DFT results

Crystal, Symmetry, Case, Theory, Remark, Result, experiment
CuMn2BiSe4, Cm, -, MACE-MPA-0+D3(BJ) (machine-learned potential), -, volume 24.4 Å³/atom, -
CaMnSe3, No. 87, -, PBE, not the ground state, density of states within about 0.2 eV of the Fermi level 0.327 states/eV per atom; largest spin moment on one atom 3.037 μB, -
Hf2ZrNb2N5, No. 166, under biaxial strain of -1% in the (0001) plane, PBE, -, calculated band gap 0.00 eV, -
ZrNiGe2Si2, C2, -, PBEsol, -, volume 15.4 Å³/atom, -
Zn4Te3Se, P-43m, -, PBE, -, mean electron effective mass 0.09 m_e, -
B1 silver chloride, -, -, GW (G0W0 from PBE), -, calculated band gap 2.18 eV, "band gap 3.25 eV (0 K, indirect)"
ordered Hf0.6Zr0.4N, No. 12, -, SevenNet-0 (machine-learned potential), -, volume 11.9 Å³/atom, -
Pt3HgO6, Cmmm, -, r²SCAN, -, formation energy -0.64 eV/atom, -
ordered Al0.75Ga0.25P, No. 8, uniaxial [010] strain of +2.4%, GFN1-xTB (tight binding), -, volume 21.9 Å³/atom, -
tin(II) bromide, No. 136, -, r²SCAN, -, volume 36.6 Å³/atom, -
ordered Mg0.25Cd0.25Zn0.5S, No. 156, -, SevenNet-0 (machine-learned potential), without LO-TO splitting, highest zone-center phonon frequency 332 cm-1, -
AlCu, No. 59, -, RPBE, doubtful, mean Fermi velocity 8.063 10⁵ m/s, -